Simulation summary

Within r2SCAN+rVV10, Sr6As2PCl3 in C2/m is found to have a field gradient Vzz (As) of 4.98 ×10²¹ V/m², a field gradient's asymmetry (As) of 0.01, a quadrupole coupling size (As) of 37.4 MHz, a highest NQR line (As) of 18.7 MHz, a field gradient Vzz (P) of 1.98 ×10²¹ V/m² and a field gradient's asymmetry (P) of 0.01.